Simulation summary

GGA-PBEsol gives a neutral scandium-site vacancy in rhombohedral CSc2 (#166) (in the scandium-rich limit, using a cell of 36 atoms) a defect formation energy of 4.17 eV.
vdW-DF-cx predicts that hexagonal CoGaZr(10-10) (#189) (slab thickness = 19.8 Å) has a density of states within about 0.2 eV of the Fermi level of 0.762 states/eV per atom.
r²SCAN predicts that a (001) thin film of AlBiO3 (roughly 10 angstroms thick, using the ordered phase's crystallographic axes, outermost bismuth atoms replaced by yttrium) has a theoretical band gap of 3.45 eV.
PBEsol+DMFT gives monoclinic CrW5(1 0 0) (#12) (slab thickness = 9.3 Å) a largest lasting moment of a d shell in the paramagnet of 0.063 μB, a largest instantaneous moment of a d shell of 1.810 μB and a mass enhancement of the quasiparticles of 1.027.
HSE gives substitutional gold on the palladium site in trigonal PdTe2 (#164) (1-in-9 replacement) a density of states within about 0.4 eV of the Fermi level of 0.385 states/eV per atom.
PET-MAD-S 1.6 (machine-learned potential) predicts that neutral interstitial nitrogen in trigonal Rh2Ru (#164) (in the ruthenium-rich limit, using a cell of 27 atoms) has a defect formation energy of 1.26 eV.
PET-OMat-S (machine-learned potential) predicts that substitutional tantalum on the titanium site (site 1 of 2) in monoclinic Co3Ti (#12) (1-in-9 replacement) has a substitution energy of 0.06 eV.
r²SCAN predicts that a neutral Sb vacancy in Rb3K2AgSb2 (R-3m) (32-atom cell, from the pure elements) has a defect formation energy of 3.27 eV.
r²SCAN gives substitutional tin on the gallium site (site 1 of 2) in tetragonal ordered In0.125Ga0.625Al0.25N (#111) (1-in-10 replacement) a lattice constant a of 4.575 Å, a lattice constant c of 9.114 Å, a mean distance from the doped site to its 4 nearest neighbours of 2.091 Å and a change in volume per atom of 2.850 %.
rVV10 gives a sheet of In2HfSe3 (P21/m) (2 layers) an electron affinity of 3.79 eV.
r²SCAN+D3(BJ) predicts that monoclinic I6Se2Sr6Te (#12) (remark: doubtful) has a mean electron mass of 0.70 m_e.
r²SCAN predicts that monoclinic CuNi3(0 1 0) (#12) (slab thickness = 6.2 Å) has a net moment of 0.54 μB/atom.
PBEsol+SOC predicts that a neutral neptunium-site vacancy in tetragonal CuNpOP (#129) (supercell of 32 atoms) has a density of states within about 0.4 eV of the Fermi level of 1.051 states/eV per atom, a net spin moment of the cell of 15.6 μB, a largest spin moment on one atom of 2.494 μB and a largest orbital moment on one atom, in size of 2.205 μB.
PET-OMat-S (machine-learned potential) predicts that monoclinic ordered PtS0.75Se1.25 (#6) (remark: doubtful: it includes the strain energy of another functional's geometry) has an energy of formation of -0.36 eV/atom.
r²SCAN predicts that orthorhombic B3NbSc(0 0 1) (#63) (slab thickness = 9.3 Å) has a mean distance to the nearest neighbour of 2.028 Å, a distance between the film's outermost nuclei of 8.148 Å and a shortest distance between two atoms of 1.715 Å.
r²SCAN gives hexagonal GaNiV (#194) a lattice constant a of 4.120 Å and a lattice constant c of 5.102 Å.
r²SCAN gives the (100) surface of Cu2InAlTe4 (I-4) (12.2 Å film) an ionization energy of 4.87 eV.
rev-vdW-DF2 predicts that hexagonal As2La2Rh(11-20) (#194) (slab thickness = 6.4 Å) has a density of states within about 0.2 eV of the Fermi level of 0.860 states/eV per atom.
r²SCAN gives monoclinic CuFrLi2Na2P2 (#12) (remark: doubtful: the cell and its end members may not have kept one structure) an energy of mixing from FrNa2Cu3P2 and FrNa2Li3P2 in the R-3m structure of -14.47 meV/atom.
r²SCAN gives cubic HgLaRh4 (#216) a mean distance to the nearest neighbour of 2.810 Å, a lattice constant a of 7.544 Å and a mean distance from Rh to its 6 nearest neighbours of 2.667 Å.
r²SCAN gives Nb substituting for Ta in Ta2Co (I4/mcm) (1 in 16) a lattice constant a of 6.079 Å, a lattice constant c of 4.968 Å, a mean distance from the doped site to its 15 nearest neighbours of 2.973 Å and a change in volume per atom of 0.045 %.
HSE gives the (100) surface of LuCo2Ge2 (I4/mmm) (7.7 Å film) a work function of 4.22 eV.
HSE12 gives tetragonal Ca4PbTe5(1 0 0) (#139) (slab thickness = 9.0 Å) a theoretical smallest direct gap of 2.117 eV.
DFT-LDA gives tetragonal CaGa2N4Si(1 0 0) (#121) (slab thickness = 4.9 Å) an electron affinity of 4.87 eV.
HSE gives a (0001) thin film of Au2In3 (approximately 13 Å thick, with Sn on the outermost In sites) a theoretical band gap of 0.00 eV.
r²SCAN predicts that a neutral Nb vacancy (site 6 of 6) in Ta2Nb6AsP7 (Pm) (32-atom cell, from the pure elements) has a defect formation energy of 4.51 eV.
SevenNet-0 (machine-learned potential) predicts that a neutral cobalt-site vacancy in hexagonal Co3IrNb2 (#194) (36-atom cell, chemical potentials of the pure elements) has a defect formation energy of 1.26 eV.
MS-B86bl gives a neutral Ba vacancy in Ba2ZrRuO6 (Fm-3m) (30-atom cell) a density of states within about 0.4 eV of the Fermi level of 0.162 states/eV per atom, a spin polarisation near the Fermi level of -83.42 %, a net spin moment of the cell of 8 μB and a largest spin moment on one atom of 1.788 μB.
PET-OMat-S (machine-learned potential) gives tetragonal GeInMg2Sr (#107) (remark: without LO-TO splitting) a top optical phonon of 239 cm-1.
GGA-PBEsol predicts that triclinic FeMn5Ni8Pt2 (#2) has an energy of formation of -0.05 eV/atom.
r²SCAN gives tetragonal BCo2GeY (#107) a volume of 13.5 Å³/atom.
GGA-PBEsol gives monoclinic Ba3F3N (#11) a theoretical widest gap near the Fermi level of 1.219 eV and a theoretical gap between filled and empty levels of 1.219 eV.